* InGaZnO₄ quenched into the amorphous state at 270 K ps⁻¹, O atom (neighbours Zn at 2.03 Å (which has 5 O), In at 2.05 Å (6 O), In at 2.14 Å (4 O); 3.57 Å from the defect) at an O vacancy holding one H (charge -1; as H on metal; the missing O was bonded to 1 In, 1 Ga and 1 Zn; nearest metals Zn at 1.6 Å, In at 2.0 Å, Ga at 2.5 Å, Zn at 3.1 Å and Zn at 3.5 Å): HSE06 ΔSCF on r2SCAN geometries (remark: not checked against measurements; a learned potential made the glass; it may ionize in a larger cell; metals trap two of the electrons, and in HSE06 such forms are almost never as stable as charge +1; includes a lasting rearrangement of the glass; without the cell's charged background, about 0.2 eV higher per unit of positive charge) O 1s XPS binding energy shift vs. the mean over O atoms in the defect-free film -1.59 eV
* 4H-SiC/SiO₂ heterostructure formed on the polar faces (model no. 2), O atom (bonded to 2 Si at 1.63 to 1.64 Å with an angle of 125°; 3.1 Å from the defect's centre; 2.6 Å into the amorphous SiO2 from the interface at the Si face (0001) of 4H-SiC) at a Si dangling bond (backed by three C) with added F (charge 0; 0.1 Å into the 4H-SiC from the interface at the Si face (0001) of 4H-SiC) in a stack: HSE06 ΔSCF (remark: atoms' shifts narrowly missed their lab check; one small model of the interface) O 1s core-level shift relative to the same atom in the defect-free structure -0.13 eV
* Si(100)-(2×1):H with H–Si–Si–H dimers, O atom (in C4H9O; bonded to C, and to Si of the surface) of reacted butanal (turned into C4H9O (with H from the slab, on Si)), surface coverage 0.85 nm⁻²: HSE06 ΔSCF on r2SCAN+rVV10 geometries (remark: not checked against measurements; other products may be lower) core-level O 1s binding-energy shift (relative to O bonded to C in gaseous butanal) -2.09 eV
* a-HfO₂-coated MoS₂ monolayer, O atom (bonded to 2 Hf at 1.94 to 1.99 Å with an angle of 110°; 0.0 Å from the defect's centre; 1.2 Å into the amorphous HfO2 from the interface) at an O dangling bond (backed by two Hf) (charge -1; 1.2 Å into the amorphous HfO2 from the interface) in a stack: r2SCAN ΔSCF on HSE06+D3(BJ) geometries (remark: atoms' shifts narrowly missed their lab check; one small model of the interface) O 1s binding energy shift relative to the average inside the defect-free amorphous HfO₂ -0.93 eV
* HfO₂ on InGa₃Zn₂O₈ (both amorphous), O atom (bonded to 1 Zn at 1.99 Å and 2 Hf at 1.99 to 2.14 Å; at the interface) in a stack: HSE06 ΔSCF (remark: atoms' shifts narrowly missed their lab check; one small model of the interface) O 1s binding energy shift relative to the average inside the amorphous InGa₃Zn₂O₈ -0.85 eV
* amorphous indium gallium zinc oxide with an atomic ratio of In:Ga:Zn = 10:1:1, O atom (of a hydroxyl; neighbours Zn at 1.97 Å (which has 4 O), In at 2.28 Å (6 O), In at 2.45 Å (6 O); H at 0.992 Å; 0.99 Å from the defect) at interstitial H (charge -1; as a hydroxyl; nearest metals In at 2.6 Å, Zn at 2.6 Å, In at 2.7 Å, In at 2.8 Å and Zn at 2.9 Å): HSE06 ΔSCF on r2SCAN geometries (remark: a learned potential made the glass; it may ionize in a larger cell; metals trap two of the electrons, and in HSE06 such forms are almost never as stable as charge +1; without the cell's charged background, about 0.2 eV higher per unit of positive charge) O 1s XPS binding energy shift vs. the mean over O atoms in the defect-free film 1.38 eV
* bare AlN(101̄0) surface, O atom (bonded to C, and to Al of the surface) of intact adsorbed HCOOH, surface coverage 1.08 nm⁻²: HSE06 ΔSCF on r2SCAN+rVV10 geometries (remark: not checked against measurements; at best metastable, as a reacted form is lower) O 1s binding energy shift relative to O bonded to C in gas-phase HCOOH -3.51 eV
* amorphous Al₂O₃ film with TiN(001) top and bottom electrodes, O atom (bonded to 4 Al at 1.89 to 2.03 Å; 3.9 Å into the amorphous Al2O3 from the electrode's outer plane) in a stack: r2SCAN ΔSCF (remark: atoms' shifts narrowly missed their lab check; one small model of the interface; the stack has a lower, rebuilt form; the shift's zero is unsure by a few tenths of an eV) oxygen 1s binding energy minus its average over the amorphous Al₂O₃ region 3 to 5.5 Å away from the metal 0.12 eV